| crystal | space group | system | method | remark | result |
|---|---|---|---|---|---|
| monoclinic Ba4AgGe | C2/c | neutral antisite germanium on the silver sublattice (GeAg), 24-site supercell | DFT-PBEsol | doubtful: the average over energy may be far from the value at the Fermi level itself, and can even change the other way | near-Fermi-level density of states (DOS, window half-width ≈ 0.4 eV) 0.905 states/eV per atom |
| RhPtCu2 | R3m | (11-20) surface, 8.0 Å film | HSE12 | doubtful: it includes the strain energy of another functional's geometry | γ_surf 1.93 J m⁻² |
| tetragonal BaLa2PdO5 | P4/mbm | iron on the palladium site (FePd), 1 out of 4 | hybrid DFT (HSE06) | - | ΔE_sub -1.34 eV |
| monoclinic HfTiMoSi6 | P2 | neutral antisite silicon on the titanium sublattice (SiTi), 36-site supercell, all Δμ = 0 relative to the elemental phases | BEEF-vdW | doubtful: it includes the strain energy of another functional's geometry | E_form 4.37 eV |
| hexagonal ScZrIn | P6_3/mmc | - | PET-OMat-S (machine-learned potential) | - | min. optical phonon freq. at Γ (imag. as negative) -32.38 cm-1 |
| hexagonal EuPdP(11-20) surface | P6_3/mmc | 8.2 Å thick film | DFT (r2SCAN) | - | magnetic moment per atom 2.18 Bohr magnetons per atom |
| Pt4Au | - | slab cut parallel to the (101) plane, t_film ≈ 10 Å, surface ∥ parent {531}_cubic, outermost Pt → Cu | DFT (r2SCAN) | - | work function 4.88 eV |
| Na2MgAlF7 | Imma | neutral Na vacancy (4-fold site), 44-atom cell | r²SCAN+D4 | - | net spin magnetisation per cell 1 μB; largest on-site spin moment 0.099 μB |
| monoclinic ordered Hf0.5Ti0.5SSe | C2/m | - | SCAN+rVV10 | doubtful: it includes the strain energy of another functional's geometry | E_form -1.53 eV per atom |
| orthorhombic ordered Sn0.5Ge0.5O2 | Pmmm | gallium on the germanium site (GaGe) (site 1 of 2), 1 out of 8 | HLE16 | - | computed widest band gap in the vicinity of the Fermi level 1.314 eV; computed E_gap (HOMO-LUMO) 0.000 eV |
| triclinic ordered MoS0.5Se0.75Te0.75 | P1 | antimony on the tellurium site (SbTe) (site 2 of 3), 1 out of 6 | r²SCAN+D3(BJ) | - | lattice constant a 3.324 angstrom; unit-cell parameter b 5.786 angstrom; lattice constant c 13.83 angstrom; ⟨d⟩ from the doped site to its 3 NNs 2.762 angstrom; relative change in volume per atom -0.853 % |
| monoclinic MgAgGaSe3 | Cm | - | EV93 | doubtful | direction-averaged optical dielectric constant 6.222; n∞ (orientational average) 2.494 |
| ilmenite nickel titanate | - | manganese on the titanium site (MnTi), 25% Mn substitution | hybrid DFT (HSE06) | not the ground state; doubtful | largest on-site spin moment 2.805 μB |
| orthorhombic Ca2Ni2Zn(100) surface | Immm | 8.2 Å thick film | r²SCAN+rVV10 | - | γ_surf 1.16 J m⁻² |
| rhombohedral ordered In0.4Al0.6N | R3m | neutral nitrogen vacancy (VN) (site 4 of 5), 40-site supercell | DFT (r2SCAN) | - | mean outward NN displacement Δr around the defect 0.004 angstrom; largest displacement magnitude among host-lattice atoms 0.301 angstrom |
| tetragonal Ti3VMo4Pd4 | I4mm | - | DFT (r2SCAN) | - | density ρ 9.110 g/cm^3; average nearest-neighbor distance 2.620 angstrom; lattice constant a 4.457 angstrom; lattice constant c 18.42 angstrom; average bond length from V to its 14 closest atoms 2.867 angstrom; average bond length from Ti to its 14 closest atoms 2.885 angstrom |
| Hg3Cd3Se2Te4 | Pmm2 | - | DFT (r2SCAN) | - | lattice constant a 4.567 angstrom; unit-cell parameter b 4.567 angstrom; lattice constant c 19.11 angstrom; density ρ 6.696 g/cm^3; average nearest-neighbor distance 2.772 angstrom; average bond length from Cd to its 4 closest atoms 2.757 angstrom |
| BaMg2TeS2 | Immm | - | PET-OMat-S (machine-learned potential) | - | mixing energy relative to BaMg2S3 and BaMg2Te3 in the Immm structure 9.247 meV atom⁻¹ |
| monoclinic Ga3P2As(010) surface | Cc | 17.5 Å thick film | DFT (r2SCAN) | - | γ_surf 0.82 J m⁻² |
| FeCoNi2B2 | Cm | - | r²SCAN+rVV10 | - | near-Fermi-level density of states (DOS, window half-width ≈ 0.4 eV) 0.671 states/eV per atom; spin polarization ratio near the Fermi energy -60.30 %; largest on-site spin moment 2.570 μB |
| tetragonal CaIr2Ge2 | I4/mmm | neutral germanium vacancy (VGe), 25-site supercell | DFT-PBEsol | - | near-Fermi-level density of states (DOS, window half-width ≈ 0.4 eV) 0.454 states/eV per atom |
| tetragonal La3RhSe2(110) surface | I4/mmm | 12.1 Å thick film | r²SCAN+SOC | - | near-Fermi-level density of states (DOS, window half-width ≈ 0.2 eV) 0.561 states/eV per atom |
| tetragonal BaCaMgAu2 | I-4m2 | zinc on the magnesium site (ZnMg), 1 out of 5 | r²SCAN+SOC | doubtful: it includes the strain energy of another functional's geometry | ΔE_sub 0.16 eV |
| monoclinic Sr2SiCN4 | C2/m | gallium on the silicon site (GaSi), 1 out of 4 | DFT (r2SCAN) | - | lattice constant a 11.36 angstrom; unit-cell parameter b 3.999 angstrom; lattice constant c 6.754 angstrom; ⟨d⟩ from the doped site to its 2 NNs 1.729 angstrom; relative change in volume per atom 0.987 % |